Computed values

Compound  Space group  System  Functional  Result
orthorhombic perovskite KNbO<sub>3</sub>  -  W on the Nb site, under -1% of biaxial strain in the (100) plane, 25% W  HSE06 hybrid DFT  calculated largest energy gap near the Fermi level 2.472 eV; calculated E<sub>LUMO</sub> − E<sub>HOMO</sub> 0.000 eV
TaNbN<sub>2</sub>  No. 5  -  DFT-LDA  density of electronic states g(E) within roughly 0.4 eV on either side of the Fermi level 0.133 states/eV per atom
CsRbAgInBr<sub>6</sub>  No. 216  -  HSE06 hybrid DFT  calculated band gap E<sub>g</sub> 1.16 eV
Ge8S4Te3Se  Cm  -  DFT-LDA  electron band mass 0.34 mₑ